DFT results

Q: What does DFT (r2SCAN) give for MgAu6Zn5 in Cmmm?
A: The 5d-projected electron count per Au site in the occupied bands is 9.8, the centre of gravity of the occupied Au 5d states with respect to the Fermi energy is -5.14 eV, the 3d-projected electron count per Zn site in the occupied bands is 10 and the centre of gravity of the occupied Zn 3d states with respect to the Fermi energy is -7.90 eV.

Q: What does DFT (r2SCAN) give for Na6AuF12 in P-1?
A: The 5d-projected electron count per Au site in the occupied bands is 7.9, the occupied Au 5d band center relative to the valence band maximum is -6.53 eV, the 2p-projected electron count per F site in the occupied bands is 5.6 and the occupied F 2p band center relative to the valence band maximum is -2.24 eV.

Q: What does DFT (r2SCAN) give for Ni<sub>2</sub>ZnSi in Fm-3m?
A: The 3d-projected electron count per Ni site in the occupied bands is 9.0, the centre of gravity of the occupied Ni 3d states with respect to the Fermi energy is -2.38 eV, the 3d-projected electron count per Zn site in the occupied bands is 9.9, the centre of gravity of the occupied Zn 3d states with respect to the Fermi energy is -8.00 eV, the 3p-projected electron count per Si site in the occupied bands is 3.4 and the centre of gravity of the occupied Si 3p states with respect to the Fermi energy is -5.03 eV.

Q: What does r²SCAN+rVV10 give for C6H6BBrO2 in P-1?
A: The 2p-projected electron count per O site in the occupied bands is 4.9, the occupied O 2p band center relative to the valence band maximum is -4.70 eV, the 4p-projected electron count per Br site in the occupied bands is 5.0 and the occupied Br 4p band center relative to the valence band maximum is -2.14 eV.

Q: What does DFT (r2SCAN) give for Rb<sub>2</sub>CaZn<sub>2</sub>O<sub>4</sub> in C2/m?
A: The 4p-projected electron count per Rb site in the occupied bands is 6.0, the occupied Rb 4p band center relative to the valence band maximum is -10.38 eV, the 3d-projected electron count per Zn site in the occupied bands is 9.9, the occupied Zn 3d band center relative to the valence band maximum is -5.03 eV, the 2p-projected electron count per O site in the occupied bands is 5.4 and the occupied O 2p band center relative to the valence band maximum is -1.64 eV.

Task: estimate the DFT (r2SCAN) result for La<sub>4</sub>Ag<sub>2</sub>In<sub>5</sub> in P2/m.
Answer: 5s-projected electron count per In site in the occupied bands 1.2, centre of gravity of the occupied In 5s states with respect to the Fermi energy -5.29 eV, 5p-projected electron count per In site in the occupied bands 2.0 and centre of gravity of the occupied In 5p states with respect to the Fermi energy -1.92 eV

Q: What does r²SCAN+rVV10 give for C<sub>8</sub>H<sub>12</sub>ClN<sub>3</sub>O in P-1?
A: The 2p-projected electron count per N site in the occupied bands is 4.0, the occupied N 2p band center relative to the valence band maximum is -5.93 eV, the 3p-projected electron count per Cl site in the occupied bands is 5.7 and the occupied Cl 3p band center relative to the valence band maximum is -1.32 eV.

Q: What does DFT (r2SCAN) give for La<sub>3</sub>Pt<sub>4</sub>In<sub>7</sub> in C2/m?
A: The 5d-projected electron count per La site in the occupied bands is 2.1, the centre of gravity of the occupied La 5d states with respect to the Fermi energy is -2.57 eV, the 4f-projected electron count per La site in the occupied bands is 0.2, the centre of gravity of the occupied La 4f states with respect to the Fermi energy is -1.84 eV, the 5d-projected electron count per Pt site in the occupied bands is 9.0 and the centre of gravity of the occupied Pt 5d states with respect to the Fermi energy is -3.31 eV.

Task: estimate the DFT (r2SCAN) result for La<sub>4</sub>CoSnSb in Cmcm.
Answer: 5d-projected electron count per La site in the occupied bands 2.1, centre of gravity of the occupied La 5d states with respect to the Fermi energy -1.98 eV, 4f-projected electron count per La site in the occupied bands 0.2, centre of gravity of the occupied La 4f states with respect to the Fermi energy -1.46 eV, 3d-projected electron count per Co site in the occupied bands 7.9 and centre of gravity of the occupied Co 3d states with respect to the Fermi energy -2.16 eV

Q: What does DFT (r2SCAN) give for Sc<sub>2</sub>AsTe in P6<sub>3</sub>/mmc?
A: The 5s-projected electron count per Te site in the occupied bands is 1.7, the centre of gravity of the occupied Te 5s states with respect to the Fermi energy is -12.28 eV, the 5p-projected electron count per Te site in the occupied bands is 4.7 and the centre of gravity of the occupied Te 5p states with respect to the Fermi energy is -3.91 eV.

Task: estimate the DFT (r2SCAN) result for Ca<sub>3</sub>Au<sub>9</sub>Al<sub>2</sub> in Immm.
Answer: 5d-projected electron count per Au site in the occupied bands 9.7, centre of gravity of the occupied Au 5d states with respect to the Fermi energy -4.77 eV, 3p-projected electron count per Al site in the occupied bands 2.5 and centre of gravity of the occupied Al 3p states with respect to the Fermi energy -3.89 eV

Q: What does DFT (r2SCAN) give for La<sub>2</sub>MgPt<sub>3</sub>P<sub>4</sub> in P-4m2?
A: The 5d-projected electron count per La site in the occupied bands is 2.2, the centre of gravity of the occupied La 5d states with respect to the Fermi energy is -3.73 eV, the 4f-projected electron count per La site in the occupied bands is 0.2, the centre of gravity of the occupied La 4f states with respect to the Fermi energy is -2.23 eV, the 5d-projected electron count per Pt site in the occupied bands is 8.8 and the centre of gravity of the occupied Pt 5d states with respect to the Fermi energy is -4.52 eV.

Task: estimate the DFT (r2SCAN) result for V2PdPt3 in Cmmm.
Answer: 3d-projected electron count per V site in the occupied bands 3.8, centre of gravity of the occupied V 3d states with respect to the Fermi energy -2.14 eV, 4d-projected electron count per Pd site in the occupied bands 9.2, centre of gravity of the occupied Pd 4d states with respect to the Fermi energy -3.53 eV, 5d-projected electron count per Pt site in the occupied bands 8.9 and centre of gravity of the occupied Pt 5d states with respect to the Fermi energy -4.02 eV

Task: estimate the DFT (r2SCAN) result for HfNbRh<sub>6</sub> in P4/mmm.
Answer: 5d-projected electron count per Hf site in the occupied bands 2.9, centre of gravity of the occupied Hf 5d states with respect to the Fermi energy -3.01 eV, 4d-projected electron count per Nb site in the occupied bands 4.0, centre of gravity of the occupied Nb 4d states with respect to the Fermi energy -3.09 eV, 4d-projected electron count per Rh site in the occupied bands 8.2 and centre of gravity of the occupied Rh 4d states with respect to the Fermi energy -2.82 eV

Task: estimate the DFT (r2SCAN) result for Pd<sub>7</sub>AgGa<sub>2</sub> in I4/mmm.
Answer: 4p-projected electron count per Ga site in the occupied bands 2.0 and centre of gravity of the occupied Ga 4p states with respect to the Fermi energy -3.48 eV

Task: estimate the r²SCAN+U+rVV10 result for CsMnFeCl<sub>6</sub> in P312.
Answer: 5p-projected electron count per Cs site in the occupied bands 6.0, occupied Cs 5p band center relative to the valence band maximum -6.81 eV, 3d-projected electron count per Mn site in the occupied bands 5.2, occupied Mn 3d band center relative to the valence band maximum -2.64 eV, 3d-projected electron count per Fe site in the occupied bands 5.8 and occupied Fe 3d band center relative to the valence band maximum -6.47 eV

Q: What does DFT (r2SCAN) give for Cu11Zn in P2/m?
A: The 3d-projected electron count per Cu site in the occupied bands is 9.8, the centre of gravity of the occupied Cu 3d states with respect to the Fermi energy is -3.08 eV, the 3d-projected electron count per Zn site in the occupied bands is 10 and the centre of gravity of the occupied Zn 3d states with respect to the Fermi energy is -7.75 eV.

Task: estimate the r²SCAN+rVV10 result for C<sub>15</sub>H<sub>11</sub>BrF<sub>3</sub>NO<sub>2</sub>S in P2<sub>1</sub>.
Answer: 2p-projected electron count per C site in the occupied bands 2.6, occupied C 2p band center relative to the valence band maximum -4.85 eV, 1s-projected electron count per H site in the occupied bands 0.7, occupied H 1s band center relative to the valence band maximum -5.51 eV, 2p-projected electron count per O site in the occupied bands 4.2 and occupied O 2p band center relative to the valence band maximum -4.44 eV

Task: estimate the r²SCAN+rVV10 result for ZrP<sub>2</sub>Se<sub>6</sub> in R3.
Answer: 4d-projected electron count per Zr site in the occupied bands 2.6, 3p-projected electron count per P site in the occupied bands 3.0, 4p-projected electron count per Se site in the occupied bands 4.4 and occupied Se 4p band center relative to the valence band maximum -2.09 eV

Q: What does DFT (r2SCAN) give for calcium orthogermanate in P2<sub>1</sub>/c?
A: The 4s-projected electron count per Ge site in the occupied bands is 0.5, the occupied Ge 4s band center relative to the valence band maximum is -6.37 eV, the 4p-projected electron count per Ge site in the occupied bands is 1.0, the occupied Ge 4p band center relative to the valence band maximum is -3.58 eV, the 2p-projected electron count per O site in the occupied bands is 5.2 and the occupied O 2p band center relative to the valence band maximum is -1.87 eV.

Q: What does DFT (r2SCAN) give for Ca2ScPt4Si3 in P-4m2?
A: The 3d-projected electron count per Sc site in the occupied bands is 1.9, the centre of gravity of the occupied Sc 3d states with respect to the Fermi energy is -2.77 eV, the 5d-projected electron count per Pt site in the occupied bands is 9.1, the centre of gravity of the occupied Pt 5d states with respect to the Fermi energy is -4.16 eV, the 3p-projected electron count per Si site in the occupied bands is 3.2 and the centre of gravity of the occupied Si 3p states with respect to the Fermi energy is -3.85 eV.

Task: estimate the DFT (r2SCAN) result for Ti4VGa3 in I4/mcm.
Answer: 3d-projected electron count per Ti site in the occupied bands 2.9, centre of gravity of the occupied Ti 3d states with respect to the Fermi energy -1.35 eV, 3d-projected electron count per V site in the occupied bands 3.9, centre of gravity of the occupied V 3d states with respect to the Fermi energy -1.33 eV, 4s-projected electron count per Ga site in the occupied bands 1.2 and centre of gravity of the occupied Ga 4s states with respect to the Fermi energy -6.72 eV

Task: estimate the DFT (r2SCAN) result for CrPd<sub>5</sub>Cu<sub>2</sub> in Pbam.
Answer: 3d-projected electron count per Cr site in the occupied bands 4.8, centre of gravity of the occupied Cr 3d states with respect to the Fermi energy -2.04 eV, 4d-projected electron count per Pd site in the occupied bands 9.4, centre of gravity of the occupied Pd 4d states with respect to the Fermi energy -2.84 eV, 3d-projected electron count per Cu site in the occupied bands 9.8 and centre of gravity of the occupied Cu 3d states with respect to the Fermi energy -2.28 eV

Q: What does DFT (r2SCAN) give for ScPt<sub>2</sub>In in P4/mmm?
A: The 5p-projected electron count per In site in the occupied bands is 2.2 and the centre of gravity of the occupied In 5p states with respect to the Fermi energy is -4.28 eV.

Task: estimate the r²SCAN+U result for Ba<sub>2</sub>LaCu<sub>2</sub>NbO<sub>8</sub> in I4/mcm.
Answer: 3d-projected electron count per Cu site in the occupied bands 9.2, occupied Cu 3d band center relative to the valence band maximum -3.54 eV, 4d-projected electron count per Nb site in the occupied bands 2.6, occupied Nb 4d band center relative to the valence band maximum -4.12 eV, 2p-projected electron count per O site in the occupied bands 5.1 and occupied O 2p band center relative to the valence band maximum -2.35 eV

Q: What does DFT (r2SCAN) give for Sr<sub>2</sub>Cu<sub>3</sub>GaGe<sub>4</sub> in P-4m2?
A: The 3d-projected electron count per Cu site in the occupied bands is 9.7, the centre of gravity of the occupied Cu 3d states with respect to the Fermi energy is -3.31 eV, the 4s-projected electron count per Ga site in the occupied bands is 1.1, the centre of gravity of the occupied Ga 4s states with respect to the Fermi energy is -7.20 eV, the 4p-projected electron count per Ga site in the occupied bands is 2.2 and the centre of gravity of the occupied Ga 4p states with respect to the Fermi energy is -4.33 eV.

Task: estimate the DFT (r2SCAN) result for CoIr<sub>3</sub> in Pmmm.
Answer: 3d-projected electron count per Co site in the occupied bands 7.7, centre of gravity of the occupied Co 3d states with respect to the Fermi energy -2.57 eV, 5d-projected electron count per Ir site in the occupied bands 7.9 and centre of gravity of the occupied Ir 5d states with respect to the Fermi energy -3.87 eV

Task: estimate the DFT (r2SCAN) result for triclinic potassium gadolinium molybdate.
Answer: 3p-projected electron count per K site in the occupied bands 6.0, occupied K 3p band center relative to the valence band maximum -10.38 eV, 5d-projected electron count per Gd site in the occupied bands 1.1, occupied Gd 5d band center relative to the valence band maximum -2.95 eV, 4f-projected electron count per Gd site in the occupied bands 7.1 and occupied Gd 4f band center relative to the valence band maximum -2.41 eV

Q: What does DFT (r2SCAN) give for LiSrCeS<sub>3</sub> in Pnma?
A: The 5d-projected electron count per Ce site in the occupied bands is 1.7, the 4f-projected electron count per Ce site in the occupied bands is 1.2, the occupied Ce 4f band center relative to the valence band maximum is -0.28 eV, the 3p-projected electron count per S site in the occupied bands is 5.0 and the occupied S 3p band center relative to the valence band maximum is -3.02 eV.

Task: estimate the DFT (r2SCAN) result for YSc<sub>2</sub>Ga<sub>4</sub> in I4/mmm.
Answer: 4p-projected electron count per Ga site in the occupied bands 2.3 and centre of gravity of the occupied Ga 4p states with respect to the Fermi energy -2.71 eV

Task: estimate the r²SCAN+rVV10 result for orthorhombic Rb2TlAgCl4 in No. 63.
Answer: 4p-projected electron count per Rb site in the occupied bands 6.0, occupied Rb 4p band center relative to the valence band maximum -8.87 eV, 6s-projected electron count per Tl site in the occupied bands 2.0, occupied Tl 6s band center relative to the valence band maximum -3.23 eV, 6p-projected electron count per Tl site in the occupied bands 0.7 and 4d-projected electron count per Ag site in the occupied bands 9.9

Task: estimate the r²SCAN+U result for Ba<sub>2</sub>MnO<sub>3</sub> in C2/c.
Answer: 5p-projected electron count per Ba site in the occupied bands 5.8, occupied Ba 5p band center relative to the valence band maximum -11.85 eV, 3d-projected electron count per Mn site in the occupied bands 5.2, occupied Mn 3d band center relative to the valence band maximum -2.52 eV, 2p-projected electron count per O site in the occupied bands 5.3 and occupied O 2p band center relative to the valence band maximum -2.36 eV